Calculated properties

rhombohedral MoIn₆O₁₂ (R3̄, #148), Mn replacing In by hybrid DFT (HSE06) (remark: further charges may be stable) => (+4/+3) level relative to the valence band maximum 0.23 eV, (+4/+3) level's depth below the conduction band minimum 3.44 eV, (+3/+2) level relative to the valence band maximum 0.50 eV, (+3/+2) level's depth below the conduction band minimum 3.17 eV, (+2/+1) level relative to the valence band maximum 0.76 eV, (+2/+1) level's depth below the conduction band minimum 2.91 eV
ZnTe, Cl replacing Te adjacent to Cl replacing Te by DFT (r2SCAN) (remark: the host may rearrange around Cl_Te–Cl_Te(0)) => metastable (+1/0) level relative to the valence band maximum 0.63 eV
cubic AlFeCo₂ (Fm3̄m, #225), Hf at infinite dilution by DFT (r2SCAN) (remark: it replaces Fe; with a chemical potential of -0.5 eV for the replaced atom) => solution energy relative to the elemental solute -0.42 eV
PbₓSn₁₋ₓTe (x = 0.257) (Fm3̄m, #225), random substitutional alloy by r2SCAN+rVV10 => ΔE_mix 2.8 meV/atom, mixing enthalpy interaction parameter 0.029 eV per shared site, ρ 6.86 g/cc, relative excess volume V^E/V_Vegard 0.8 %
CaGe(BO3)2 (R-3), Ge on B's site by hybrid DFT (HSE06) => (+1/−1) level relative to the valence band maximum 4.87 eV, (+1/−1) level's depth below the conduction band minimum 1.83 eV
(116) tetragonal Ga₂CuAsTe₂ surface (I4̄m2, #119), top layer Ga2CuAsTe2, then Ga2CuAsTe2, from the bulk band edges by hybrid DFT (HSE06) => valence band maximum below the vacuum level 5.04 eV
tetragonal HfSiSe (P4/nmm, #129) by r2SCAN+rVV10 => closest Si–Si contact distance 2.54 Å, Hf–Se nearest-neighbor distance 2.74 Å
arsenopyrite-type RuSbS, H interstitial by hybrid DFT (HSE06) => (+1/0) level relative to the valence band maximum 1.07 eV, (+1/0) level's depth below the conduction band minimum 0.47 eV, (0/−1) level relative to the valence band maximum 1.17 eV, (0/−1) level's depth below the conduction band minimum 0.37 eV
alpha-Al2O3 (R-3c), C on Al's site next to Y on Al's site by PBE0 => (+2/+1) level relative to the valence band maximum 1.17 eV, (+1/0) level relative to the valence band maximum 5.07 eV, (0/−1) level relative to the valence band maximum 5.28 eV
(010) triclinic V₄OF₁₁ surface (P1, #1), top layer 2 F, then V₂OF and, on the other side, top layer 2 F, then V₂F₂ by r2SCAN+U => surface energy averaged over both terminations 0.94 J/m2, occupied surface-state level above the bulk VBM 0.52 eV, mean tensile surface stress averaged over in-plane directions -0.1 N/m
cubic ScF₃, native F interstitial by hybrid DFT (HSE06) => (+1/0) level relative to the valence band maximum 0.90 eV, (+1/0) level's depth below the conduction band minimum 7.90 eV, (0/−1) level relative to the valence band maximum 2.48 eV, (0/−1) level's depth below the conduction band minimum 6.32 eV
(112) tetragonal In₂Au₂La surface (I4/mmm, #139), top layer Au, then LaIn₂ by DFT (r2SCAN) => surface energy 0.75 J/m2